Calculated properties

Calculations on Mg on Si's site in diamond cubic Si (Fd-3m) (charge -2, no free-carrier scattering, 1e20 defects/cm³) with HSE06 (partly with r2SCAN force constants) + T-matrix and Boltzmann transport (remark: the same calculation in r2SCAN missed its lab check on dopants that give free carriers) yield an average defect scattering rate of 1 THz phonons from the force-constant difference alone of 0.18 ns⁻¹, an average defect scattering rate of 1.5 THz phonons from the force-constant difference alone of 0.99 ns⁻¹, an average defect scattering rate of 2 THz phonons from the force-constant difference alone of 3.8 ns⁻¹, an average defect scattering rate of 3 THz phonons from the force-constant difference alone of 230 ns⁻¹, an average defect scattering rate of 4 THz phonons from the force-constant difference alone of 200 ns⁻¹ and an average defect scattering rate of 6 THz phonons from the force-constant difference alone of 110 ns⁻¹.

With HSE06 (partly with r2SCAN force constants) + T-matrix and Boltzmann transport, we obtain for carbon-site gadolinium (Gd<sub>C</sub>) in 3C-SiC (charge +3, Gd relaxed off the site, no free-carrier scattering, 1e20 defects/cm³) (remark: the same calculation in r2SCAN missed its lab check on dopants that give free carriers; the defect's scattering is probably a little low; from a small supercell, whose images affect the defect strongly) an average defect scattering rate of 2 THz phonons from the force-constant difference alone of 1.4 ns⁻¹, an average defect scattering rate of 3 THz phonons from the force-constant difference alone of 280 ns⁻¹, an average defect scattering rate of 4 THz phonons from the force-constant difference alone of 21 ns⁻¹, an average defect scattering rate of 6 THz phonons from the force-constant difference alone of 130 ns⁻¹, an average defect scattering rate of 8 THz phonons from the force-constant difference alone of 240 ns⁻¹ and an average defect scattering rate of 12 THz phonons from the force-constant difference alone of 190 ns⁻¹.

With r2SCAN + T-matrix and Boltzmann transport, we obtain for a zinc interstitial (Zn<sub>i</sub>) in diamond (C) (charge -1, 1 unpaired electron, no free-carrier scattering, 1e20 defects/cm³) (remark: this method missed its lab check on dopants that give free carriers; leaves out scattering by the defect's spin or reorientation) an average defect scattering rate of 4 THz phonons from the force-constant difference alone of 0.39 ns⁻¹, an average defect scattering rate of 6 THz phonons from the force-constant difference alone of 3.0 ns⁻¹, an average defect scattering rate of 8 THz phonons from the force-constant difference alone of 110 ns⁻¹, an average defect scattering rate of 12 THz phonons from the force-constant difference alone of 70 ns⁻¹, an average defect scattering rate of 16 THz phonons from the force-constant difference alone of 170 ns⁻¹ and an average defect scattering rate of 24 THz phonons from the force-constant difference alone of 150 ns⁻¹.

Calculations on zinc-site gallium (Ga<sub>Zn</sub>) in wurtzite ZnO (P6<sub>3</sub>mc, #186) (charge +1, no free-carrier scattering, 1e20 defects/cm³) with PBEsol (partly with r2SCAN force constants) + T-matrix and Boltzmann transport (remark: the same calculation in r2SCAN missed its lab check on dopants that give free carriers; the defect's scattering is probably a little low; the longest shear waves are probably too slow) yield an average defect scattering rate of 0.5 THz phonons from the force-constant difference alone of 0.0080 ns⁻¹ and an average defect scattering rate of 1 THz phonons from the force-constant difference alone of 0.12 ns⁻¹.

Calculations on Be on Ga's site in beta-Ga2O3 (C2/m) (tetrahedral Ga site, charge -1, no free-carrier scattering, 1e20 defects/cm³) with HSE06 (partly with r2SCAN force constants) + T-matrix and Boltzmann transport (remark: the same calculation in r2SCAN missed its lab check on dopants that give free carriers; the defect's scattering is probably a little low; the change in the bonds probably reaches beyond the atoms calculated; the longest shear waves are probably too slow) yield an average defect scattering rate of 1 THz phonons from the force-constant difference alone of 0.072 ns⁻¹.

Calculations on Gd on In's site in zinc-blende InP (F-43m) (neutral, 1e20 defects/cm³) with r2SCAN + T-matrix and Boltzmann transport (remark: this method missed its lab check) yield an average defect scattering rate of 0.5 THz phonons from the force-constant difference alone of 0.12 ns⁻¹, an average defect scattering rate of 1 THz phonons from the force-constant difference alone of 3.3 ns⁻¹, an average defect scattering rate of 1.5 THz phonons from the force-constant difference alone of 51 ns⁻¹, an average defect scattering rate of 2 THz phonons from the force-constant difference alone of 43 ns⁻¹ and an average defect scattering rate of 3 THz phonons from the force-constant difference alone of 14 ns⁻¹.

Calculations on aluminum-site strontium (Sr<sub>Al</sub>) in 2H-AlN (charge -1, no free-carrier scattering, 1e20 defects/cm³) with PBEsol (partly with r2SCAN force constants) + T-matrix and Boltzmann transport (remark: the same calculation in r2SCAN missed its lab check on dopants that give free carriers; the defect's scattering is probably a little low) yield an average defect scattering rate of 2 THz phonons from the force-constant difference alone of 1.9 ns⁻¹, an average defect scattering rate of 3 THz phonons from the force-constant difference alone of 18 ns⁻¹, an average defect scattering rate of 4 THz phonons from the force-constant difference alone of 240 ns⁻¹, an average defect scattering rate of 6 THz phonons from the force-constant difference alone of 140 ns⁻¹, an average defect scattering rate of 8 THz phonons from the force-constant difference alone of 110 ns⁻¹ and an average defect scattering rate of 12 THz phonons from the force-constant difference alone of 50 ns⁻¹.

With r2SCAN + T-matrix and Boltzmann transport, we obtain for interstitial B in zinc-blende GaAs (F-43m) (charge +1, no free-carrier scattering, 1e20 defects/cm³) (remark: this method missed its lab check on dopants that give free carriers; the defect's scattering is probably a little low) an average defect scattering rate of 0.5 THz phonons from the force-constant difference alone of 0.045 ns⁻¹, an average defect scattering rate of 1 THz phonons from the force-constant difference alone of 1.3 ns⁻¹, an average defect scattering rate of 1.5 THz phonons from the force-constant difference alone of 35 ns⁻¹, an average defect scattering rate of 2 THz phonons from the force-constant difference alone of 78 ns⁻¹, an average defect scattering rate of 3 THz phonons from the force-constant difference alone of 62 ns⁻¹ and an average defect scattering rate of 4 THz phonons from the force-constant difference alone of 77 ns⁻¹.

With r2SCAN + T-matrix and Boltzmann transport, we obtain for interstitial Li in α-Al2O3 (R-3c) (charge +1, no free-carrier scattering, 1e20 defects/cm³) (remark: this method missed its lab check on dopants that give free carriers; the defect's scattering is probably a little low) an average defect scattering rate of 2 THz phonons from the force-constant difference alone of 0.089 ns⁻¹, an average defect scattering rate of 3 THz phonons from the force-constant difference alone of 0.45 ns⁻¹, an average defect scattering rate of 4 THz phonons from the force-constant difference alone of 1.5 ns⁻¹, an average defect scattering rate of 6 THz phonons from the force-constant difference alone of 13 ns⁻¹, an average defect scattering rate of 8 THz phonons from the force-constant difference alone of 58 ns⁻¹ and an average defect scattering rate of 12 THz phonons from the force-constant difference alone of 99 ns⁻¹.

With r2SCAN + T-matrix and Boltzmann transport, we obtain for boron-site tantalum (Ta<sub>B</sub>) in zinc-blende BN (neutral, 2 unpaired electrons, 1e20 defects/cm³) (remark: this method missed its lab check; leaves out scattering by the defect's spin or reorientation) an average defect scattering rate of 3 THz phonons from the force-constant difference alone of 1.2 ns⁻¹, an average defect scattering rate of 4 THz phonons from the force-constant difference alone of 4.9 ns⁻¹, an average defect scattering rate of 6 THz phonons from the force-constant difference alone of 78 ns⁻¹, an average defect scattering rate of 8 THz phonons from the force-constant difference alone of 620 ns⁻¹, an average defect scattering rate of 12 THz phonons from the force-constant difference alone of 150 ns⁻¹ and an average defect scattering rate of 16 THz phonons from the force-constant difference alone of 140 ns⁻¹.

With PBEsol (partly with r2SCAN force constants) + T-matrix and Boltzmann transport, we obtain for a boron interstitial (B<sub>i</sub>) in beta-Si<sub>3</sub>N<sub>4</sub> (charge +1, no free-carrier scattering, 1e20 defects/cm³) (remark: the same calculation in r2SCAN missed its lab check on dopants that give free carriers; the defect's scattering is probably a little low; this method makes the pure crystal's conductivity far too high) an average defect scattering rate of 2 THz phonons from the force-constant difference alone of 1.2 ns⁻¹, an average defect scattering rate of 3 THz phonons from the force-constant difference alone of 15 ns⁻¹, an average defect scattering rate of 4 THz phonons from the force-constant difference alone of 18 ns⁻¹, an average defect scattering rate of 6 THz phonons from the force-constant difference alone of 96 ns⁻¹, an average defect scattering rate of 8 THz phonons from the force-constant difference alone of 120 ns⁻¹ and an average defect scattering rate of 12 THz phonons from the force-constant difference alone of 140 ns⁻¹.

With HSE06 (partly with r2SCAN force constants) + T-matrix and Boltzmann transport, we obtain for antimony-site carbon (C<sub>Sb</sub>) in zinc-blende GaSb (charge -1, no free-carrier scattering, 1e20 defects/cm³) (remark: the same calculation in r2SCAN missed its lab check on dopants that give free carriers; the defect's scattering is probably a little low) an average defect scattering rate of 0.5 THz phonons from the force-constant difference alone of 0.014 ns⁻¹, an average defect scattering rate of 1 THz phonons from the force-constant difference alone of 0.51 ns⁻¹, an average defect scattering rate of 1.5 THz phonons from the force-constant difference alone of 11 ns⁻¹, an average defect scattering rate of 2 THz phonons from the force-constant difference alone of 72 ns⁻¹ and an average defect scattering rate of 3 THz phonons from the force-constant difference alone of 86 ns⁻¹.

With r2SCAN + T-matrix and Boltzmann transport, we obtain for platinum on a lattice site (Pt<sub>Ge</sub>) in α-Ge (neutral, 1e20 defects/cm³) (remark: this method missed its lab check; rough, as its electronic state depends on the k-points) an average defect scattering rate of 0.5 THz phonons from the force-constant difference alone of 8.9 ns⁻¹, an average defect scattering rate of 1 THz phonons from the force-constant difference alone of 170 ns⁻¹, an average defect scattering rate of 1.5 THz phonons from the force-constant difference alone of 35 ns⁻¹, an average defect scattering rate of 2 THz phonons from the force-constant difference alone of 45 ns⁻¹, an average defect scattering rate of 3 THz phonons from the force-constant difference alone of 68 ns⁻¹ and an average defect scattering rate of 4 THz phonons from the force-constant difference alone of 14 ns⁻¹.

With HSE06 (partly with r2SCAN force constants) + T-matrix and Boltzmann transport, we obtain for gallium-site silicon (Si<sub>Ga</sub>) in wurtzite GaN (P6<sub>3</sub>mc, #186) (charge +1, no free-carrier scattering, 1e20 defects/cm³) (remark: the same calculation in r2SCAN missed its lab check on dopants that give free carriers; the defect's scattering is probably a little low) an average defect scattering rate of 1 THz phonons from the force-constant difference alone of 0.0088 ns⁻¹, an average defect scattering rate of 1.5 THz phonons from the force-constant difference alone of 0.045 ns⁻¹, an average defect scattering rate of 2 THz phonons from the force-constant difference alone of 0.15 ns⁻¹, an average defect scattering rate of 3 THz phonons from the force-constant difference alone of 0.92 ns⁻¹, an average defect scattering rate of 4 THz phonons from the force-constant difference alone of 4.2 ns⁻¹ and an average defect scattering rate of 6 THz phonons from the force-constant difference alone of 27 ns⁻¹.